| crystal | space group | system | theory | result |
|---|---|---|---|---|
| intermetallic Ba₂Zn | I4/mcm | - | DFT-HSE06 | electronic density of states near the Fermi level (within about 0.2 eV) 0.997 states/eV per atom; polycrystalline shear modulus in the Voigt-Reuss-Hill approximation 4.76 GPa; polycrystalline Young's modulus (Hill) 12.75 GPa; elastic modulus C11 26.64 GPa; elastic modulus C12 8.74 GPa; elastic modulus C13 5.16 GPa |
| cobalt hafnium silicide Co₂HfSi₂ | I4/mmm | (110) biaxial strain, ε = -1% | HLE17 | electronic density of states near the Fermi level (within about 0.2 eV) 0.554 states/eV per atom |
| intermetallic MnAgGa | P6₃/mmc | - | DFT-HSE06 | electronic density of states near the Fermi level (within about 0.2 eV) 0.276 states/eV per atom; spin polarisation in the vicinity of the Fermi level -16.34 %; highest spin moment of any atom 4.473 Bohr magnetons |
| intermetallic Au₂CdZn | P4/mmm | - | DFT-PBEsol | electronic density of states near the Fermi level (within about 0.2 eV) 0.239 states/eV per atom |
| intermetallic Zr₂InMg | P4/mmm | - | WC | electronic density of states near the Fermi level (within about 0.2 eV) 0.923 states/eV per atom; mean Fermi speed 3.119 10⁵ m/s |
| LiSnSb | P3m1 | - | r2SCAN+rVV10 | electronic density of states near the Fermi level (within about 0.2 eV) 0.139 states/eV per atom |
| intermetallic W₂Cu₃Zn | P4/mmm | at the lattice parameters of W₂Ir₃Zn | HISS | electronic density of states near the Fermi level (within about 0.2 eV) 0.319 states/eV per atom |
| thallium indium sulfide TlInS | Cmcm | (001) biaxial strain, ε = -0.8% | DFT-HSE06 | electronic density of states near the Fermi level (within about 0.2 eV) 0.113 states/eV per atom; ΔE vs. the undeformed cell 0.857 meV per atom; mean in-plane normal stress in the tension-positive convention -0.571 GPa |